Formula; Space group; Functional; Remark; Formation energy [eV/atom]
Co3AgRu3; I4mm; PET-OMat-S (machine-learned potential); -; 0.3
Fe2CoPt; P-6m2; r2SCAN; doubtful: it includes the strain energy of another functional's geometry; 0.0
CaCdO2; P4/mmm; HSE06; doubtful: it includes the strain energy of another functional's geometry; -2.1
ZrTiS2; Pmma; PBEsol; -; -1.6
TiNb; Pmm2; HSE06; doubtful: it relaxed to a cell whose proportions differ from the given one's by over 8%; 0.1
Rb2PdF3Cl; Amm2; r2SCAN; -; -2.2
CdSnO2; Imma; LDA; doubtful: it includes the strain energy of another functional's geometry; -1.2
Ti3Al7; C2/m; r2SCAN; doubtful: it includes the strain energy of another functional's geometry; -0.5